gas-phase protolysis Ir(acac)(CO)2 + HN(CH3)2 → Ir(N(CH3)2)(CO)2 + Hacac, Hacac: acetylacetone (enol), acac: acetylacetonate / r²SCAN-D4//ωB97X-D3(BJ) (remark: the same calculation in ωB97M-V missed its lab check on transition metals' reaction enthalpies) / enthalpy change from reactants to products at 298 K: 111.7 kJ mol⁻¹
gas-phase reaction Zr(OEt)4 → Zr(OH)(OEt)3 + C2H4 / CCSD(T)//PBE0-D3(BJ) (remark: not checked against measurements) / reaction enthalpy change, ΔH_rxn (298 K): 60.3 kJ mol⁻¹
the gas-phase reaction Ir(MeCp)(chd) → Ir(MeCp) + chd, chd: 1,3-cyclohexadiene / ωB97M(2)//PBE0-D3(BJ) (remark: not checked against measurements) / molar enthalpy of reaction at 298 K: 500.8 kJ mol⁻¹
gas-phase reaction Al(N(CH3)2)2I → AlH(N(CH3)2)I + CH3NCH2 / r²SCAN-D4//PBE0-D3(BJ) (remark: not checked against measurements) / molar enthalpy of reaction at 298 K: 169.8 kJ mol⁻¹
the gas-phase reaction Zr(NEtMe)4 → Zr(NHMe)(NEtMe)3 + C2H4 / PBE0-D3(BJ) (remark: not checked against measurements) / reaction enthalpy change, ΔH_rxn (298 K): 92.2 kJ mol⁻¹ / ΔrS(298 K, 1 bar): 168 J/(mol K)
the gas-phase reaction Al(N(CH3)2)2(hfac) → Al(CH3NCH2)(hfac) + HN(CH3)2, hfac: hexafluoroacetylacetonate / r²SCAN+rVV10//PBE0-D3(BJ) (remark: not checked against measurements) / molar enthalpy of reaction at 298 K: 289.3 kJ mol⁻¹
gas-phase reaction Al(N(CH3)2)2I → Al(N(CH3)2)2 + I / rev-vdW-DF2//PBE0-D3(BJ) (remark: not checked against measurements) / molar enthalpy of reaction at 298 K: 336.8 kJ mol⁻¹
the gas-phase ligand exchange BCl3 + Si2H6 → BHCl2 + SiH3SiH2Cl / CCSD(T)//ωB97X-D3(BJ) (remark: not checked against measurements) / enthalpy change from reactants to products at 298 K: -12.5 kJ mol⁻¹
gas-phase reaction MoOCl3 + SiH4 → Mo(O)HCl2 + SiH3Cl / CCSD(T)//PBE0-D3(BJ) (remark: not checked against measurements) / reaction enthalpy change, ΔH_rxn (298 K): -1.0 kJ mol⁻¹
gas-phase silylation Ru(EtCp)(dmpd) + SiH4 → Ru(EtCp)(SiH3) + Hdmpd, Hdmpd: 2,4-dimethyl-1,3-pentadiene, dmpd: 2,4-dimethylpentadienyl / ωB97M-V//ωB97X-D3(BJ) (remark: not checked against measurements) / enthalpy change from reactants to products at 298 K: 215.0 kJ mol⁻¹ / Gibbs free energy of reaction at 100 °C and 1 bar: 182.6 kJ mol⁻¹ / Gibbs free energy of reaction at 200 °C and 1 bar: 174.1 kJ mol⁻¹ / Gibbs free energy of reaction at 300 °C and 1 bar: 165.6 kJ mol⁻¹ / Gibbs free energy of reaction at 400 °C and 1 bar: 157.2 kJ mol⁻¹
gas-phase oxidative addition MoCp(CO)(NO) + H2 → MoH2Cp(CO)(NO) / ωB97M-V//ωB97X-D3(BJ) (ωB97X-V for some structures) (remark: this method missed its lab check on transition metals' reaction enthalpies; a species has a lower, rearranged form; a species is a high-lying quintet, not what would really form) / enthalpy change from reactants to products at 298 K: 158.4 kJ mol⁻¹ / Gibbs free energy of reaction at 100 °C and 1 bar: 190.9 kJ mol⁻¹ / Gibbs free energy of reaction at 200 °C and 1 bar: 199.9 kJ mol⁻¹ / Gibbs free energy of reaction at 300 °C and 1 bar: 209.0 kJ mol⁻¹ / Gibbs free energy of reaction at 400 °C and 1 bar: 218.1 kJ mol⁻¹
insertion channel of the gas-phase SiCl2 + MoF5 reaction leading to Mo(SiCl2F)F4 / CCSD(T)//ωB97X-D3(BJ) (remark: the same calculation in ωB97M-V missed its lab check on transition metals' reaction enthalpies) / enthalpy change from reactants to products at 298 K: -207.6 kJ mol⁻¹
gas-phase reaction MoO2Br2 + cyclo[OSiH2OSiH2OSiH2OSiH2] → MoO2(OSiH2OSiH2OSiH2OSiH2Br)Br, second reactant: a molecular model of a siloxane ring of four Si; surface modeled: silica / PBE0-D3(BJ)//ωB97X-D3(BJ) (remark: not checked against measurements) / enthalpy change from reactants to products at 298 K: 3.5 kJ mol⁻¹
gas-phase reaction B(OtBu)3 + HF → BF(OtBu)2 + tBuOH / ωB97M(2)//PBE0-D3(BJ) (remark: not checked against measurements) / reaction enthalpy change, ΔH_rxn (298 K): -18.0 kJ mol⁻¹
SiH2I2 + CH3 → SiHI2 + CH4 (abstraction, gas phase) / ωB97M-V//ωB97X-D3(BJ) / enthalpy change from reactants to products at 298 K: -72.0 kJ mol⁻¹ / Gibbs free energy of reaction at 100 °C and 1 bar: -71.9 kJ mol⁻¹ / Gibbs free energy of reaction at 200 °C and 1 bar: -71.5 kJ mol⁻¹ / Gibbs free energy of reaction at 300 °C and 1 bar: -70.9 kJ mol⁻¹ / Gibbs free energy of reaction at 400 °C and 1 bar: -70.2 kJ mol⁻¹
gas-phase oxidative addition Ir(C2H4)(acac) + NH3 → IrH(C2H4)(acac)(NH2), acac: acetylacetonate / PBE0-D3(BJ)//ωB97X-D3(BJ) (remark: the same calculation in ωB97M-V missed its lab check on transition metals' reaction enthalpies) / enthalpy change from reactants to products at 298 K: -119.9 kJ mol⁻¹
the gas-phase ligand exchange TaCl5 + SiH(CH3)3 → TaHCl4 + SiCl(CH3)3 / ωB97M-V//ωB97X-D3(BJ) (remark: not checked against measurements) / enthalpy change from reactants to products at 298 K: 0.4 kJ mol⁻¹ / Gibbs free energy of reaction at 100 °C and 1 bar: -4.8 kJ mol⁻¹ / Gibbs free energy of reaction at 200 °C and 1 bar: -6.4 kJ mol⁻¹ / Gibbs free energy of reaction at 300 °C and 1 bar: -8.1 kJ mol⁻¹ / Gibbs free energy of reaction at 400 °C and 1 bar: -9.8 kJ mol⁻¹
gas-phase reaction TiCl4 + H2S → TiCl3(SH) + HCl / PBE0-D3(BJ) (remark: not checked against measurements) / reaction enthalpy change, ΔH_rxn (298 K): 51.0 kJ mol⁻¹ / ΔrS(298 K, 1 bar): 17 J/(mol K)
gas-phase reaction WCl5 + Si(NH2)4 → W(NH2)Cl4 + SiCl(NH2)3, second reactant: a molecular model of an amino group; surface modeled: silicon nitride / PBE0-D3(BJ)//ωB97X-D3(BJ) (remark: not checked against measurements; strong spin-orbit coupling is left out) / enthalpy change from reactants to products at 298 K: -66.2 kJ mol⁻¹
gas-phase reaction NbH3Cp2 → NbH3Cp + Cp / r²SCAN+rVV10//PBE0-D3(BJ) (remark: not checked against measurements) / molar enthalpy of reaction at 298 K: 455.2 kJ mol⁻¹
the gas-phase reaction Al(C2H5)2F → Al(C2H5)2 + F / ωB97M-V//PBE0-D3(BJ) (remark: not checked against measurements) / molar enthalpy of reaction at 298 K: 672.6 kJ mol⁻¹
gas-phase reaction SiBr2(CH3)2 → SiBr2CH3 + CH3 / PBE0-D3(BJ) (remark: not checked against measurements) / molar enthalpy of reaction at 298 K: 367.9 kJ mol⁻¹ / entropy change of the reaction at 298 K and 1 bar: 171 J/(mol K)
gas-phase reaction SiH3(NMe2) + NH3 → SiH3(NH2) + HNMe2 / ωB97M(2)//PBE0-D3(BJ) (remark: not checked against measurements) / reaction enthalpy change, ΔH_rxn (298 K): 4.4 kJ mol⁻¹
the gas-phase reaction CH3C(CH2)NCH2 → CH3CCH2 + CH2N / CCSD(T)//PBE0-D3(BJ) (remark: not checked against measurements) / molar enthalpy of reaction at 298 K: 354.1 kJ mol⁻¹